We ran PBEsol on r²SCAN geometries on a cadmium-for-scandium substitution in ScAl3 in Pm-3m (remark: not checked against measurements) and found that its defect formation energy of dissolved Cd, chemical potentials fixed by bulk Cd and bulk Sc is 3.27 eV.
When the reaction Ti(CH3)2Cp2* → Ti(CH3)Cp2* + CH3* on Si-terminated C54-TiSi2(111) precovered with 13.2 H per nm² (1.82 nm² cell) is calculated with rev-vdW-DF2 (remark: this method missed its lab check on clean surfaces' barriers; the layer has a lower arrangement that the search missed; the surface itself rearranges; counts from the reactant's rearranged layer; the top may be too high, as its layer is in a higher form than the reactant's; the search may have missed a lower arrangement of the layer; may include a further rebuilding of the surface; only an estimate, as no saddle converged), the ΔETS relative to the clean surface (gas-phase reference for both) is 0.74 eV.
When a Si atom (in ClH2Si; bonded to 2 H and Cl, and to P of the surface) of reacted SiH2Cl2 (split into ClH2Si (on P) and Cl (on In)) on bare InP (110) substrate (coverage 0.68 per nm²) is calculated with r²SCAN ΔSCF on r²SCAN+rVV10 geometries (remark: not checked against measurements; other products may be lower), the Si 2p3/2 BE shift relative to gas-phase SiH2Cl2 (Si bonded to 2 H and 2 Cl) is -2.32 eV, the Si 2p3/2 core-level shift excluding final-state screening (vs. Si coordinated to 2 H and 2 Cl in SiH2Cl2 gas) is -0.06 eV and the final-state contribution to the Si 2p3/2 core-level shift relative to Si bonded to 2 H and 2 Cl in gas-phase SiH2Cl2 is -2.26 eV.
When the reaction Ni(CO)4* → Ni(CO)3* + CO* on Si-terminated NiSi2(111) precovered with 5.2 CO per nm² (1.15 nm² cell) is calculated with harmonic transition-state theory on rev-vdW-DF2 (remark: this method missed its lab check on clean surfaces' barriers; the surface itself rearranges; may be too fast, as any rise to the separated fragments isn't counted), the base-10 logarithm of the forward reaction rate constant in s⁻¹ at 200 °C is 6.8, the base-10 logarithm of the forward reaction rate constant in s⁻¹ at 300 °C is 7.6 and the base-10 logarithm of the forward reaction rate constant in s⁻¹ at 400 °C is 8.2.
We ran HSE06 on r²SCAN geometries on a Ga atom (bonded to 4 O; 3.48 Å from the defect) at interstitial H (charge +1; as a hydroxyl; nearest metals Ga at 2.3 Å, Zn at 2.4 Å, Zn at 2.5 Å, Zn at 2.7 Å and Ga at 2.9 Å) in In-Ga-Zn oxide (amorphous, 1:3:2 metal atomic ratio) (remark: such values missed their lab check; a learned potential made the glass; includes a lasting rearrangement of the glass) and found that its nuclear quadrupole coupling constant C_Q of ⁷¹Ga is 16.3 MHz.
We ran rev-vdW-DF2 on the band of the bend of CH bonded to two C and Ir (mixed with the C-C stretch of CH bonded to two C and Ir; bend of CH bonded to two C and Pt; the 4th highest in wavenumber of 6 such; one mode per cell) at the reacting site after the step Pt(MeCp)Me3 → Pt(MeCp)Me2* + Me* on pristine Ir(111) (1.0 nm² cell) (remark: not checked against measurements; other bonds also changed, which the equation doesn't show; the product may have lower forms) and found that its integrated IR absorption intensity per cell, polarised along the surface normal is 0.0 km/mol.
We ran harmonic transition-state theory on rev-vdW-DF2 on the reaction SiCH3* → CH3* + Si* on Si-terminated HfSi(210) (axes b < c < a) (remark: this method missed its lab check on barriers) and found that its base-10 logarithm of the forward reaction rate constant in s⁻¹ at 200 °C is 5.4, its base-10 logarithm of the forward reaction rate constant in s⁻¹ at 300 °C is 6.6, its base-10 logarithm of the forward reaction rate constant in s⁻¹ at 400 °C is 7.5 and its log10 of the backward rate constant in site⁻¹ s⁻¹ at 300 °C and unit coverages is 9.1.
When the calcium-vacancy pair (Ca_Hf–V_O) in monoclinic HfO2 (on the O site with 3 Hf neighbours at a mean 2.08 Å, net spin 0 μB at charge 0 and 1 μB at charge -1, in a metastable form at charge -1) is calculated with HSE06 hybrid DFT (remark: the host also self-traps holes; such values missed their lab check), the PL FWHM (0 K, hole capture, initial charge -1) is 0.53 eV.
We ran G0W0@ωB97X-D3(BJ)//ωB97X-D3(BJ) on gaseous TiCl(NMe2)2 (name: chlorobis(dimethylamido)titanium) (remark: not checked against measurements) and found that its binding energy of occupied level 13, counted from the highest, with levels of like energy grouped is 15.6 eV, its binding energy of occupied level 14, counted from the highest, with levels of like energy grouped is 16.2 eV, its binding energy of occupied level 15, counted from the highest, with levels of like energy grouped is 20.1 eV, its binding energy of occupied level 16, counted from the highest, with levels of like energy grouped is 23.0 eV, its binding energy of occupied level 17, counted from the highest, with levels of like energy grouped is 23.4 eV and its binding energy of occupied level 18, counted from the highest, with levels of like energy grouped is 27.3 eV.
When non-polar orthorhombic (Pbcn) HfO2 with Ca on 6.25% of the cation sites and W on 6.25% of the cation sites (stress-free, one quasi-random Hf28Ca2W2O64 cell) is calculated with r²SCAN+rVV10 (remark: not checked against measurements), the energy relative to the polar orthorhombic Pca2_1 phase is 48.8 meV per formula unit.
When Al on Ga's site next to interstitial Li in beta-Ga2O3 in C2/m (charge +1, on the Ga site with 6 O at 1.94 to 2.07 Å, atom: Al with 6 O at 1.87 to 1.99 Å, part of the defect) is calculated with r2SCAN meta-GGA, the ground-state Bader charge of Al is 2.53 e.
We ran r2SCAN meta-GGA on an In atom (bonded to 4 O; to 5 O without the defect; 3.26 Å from the defect) at interstitial H (charge -1; as a hydroxyl; nearest metals In at 2.7 Å, In at 2.7 Å, In at 2.9 Å, In at 3.3 Å and In at 3.3 Å) in amorphous In-Zn-O with In:Zn = 5:1 (remark: not checked against measurements; a learned potential made the glass; metals trap two of the electrons, and in HSE06 such forms are almost never as stable as charge +1; includes a lasting rearrangement of the glass; without the cell's charged background, about 0.2 eV higher per unit of positive charge; with the core hole its sign may differ) and found that its In 1s BE shift (initial state only) vs. mean In BE of the defect-free film is 0.31 eV and its initial-state In 1s core-level binding energy shift relative to the same atom in the defect-free structure is 0.66 eV.
When an ordered monolayer of the thiol C7H8S (R-SH → RS* + ½ H2, R = benzyl) on clean molybdenum (110) surface (3.58 molecules per nm², 1 per cell) is calculated with optB88-vdW on rev-vdW-DF2 geometries (remark: not checked against measurements), the monolayer formation energy per molecule from the uncoated substrate and the vapor (negative values favorable) is -3.02 eV.
We ran PBEsol on HSE06 geometries on the boron-magnesium pair (B_Al–Mg_Al) in AlN (charge +1, spin 1, about Cs symmetry, nucleus: Al with 4 N at 1.87 to 1.91 Å, 6.03 Å from the atom with the most spin) and found that its quadrupole coupling constant CQ(²⁷Al) is 4.32 MHz and its local spin population from Voronoi analysis is 0.003 electrons.
We ran RPBE on one adsorbed tantalum atom at a step with a triangular microfacet (B type) on the (0001) surface of osmium (remark: the same calculation in r2SCAN+rVV10 missed its lab check on metal adatoms) and found that its adsorption energy at the step foot, relative to the free atom (negative = bound) is -7.850 eV.
When an O atom (bonded to 4 In at 2.05 to 2.28 Å) in In-Ga-Zn oxide (amorphous, 10:1:1 metal atomic ratio) (defect-free, quenched sample 7) is calculated with HSE06 on r²SCAN geometries (remark: such values missed their lab check; a learned potential made the glass), the NQCC C_Q for ¹⁷O is -3.34 MHz.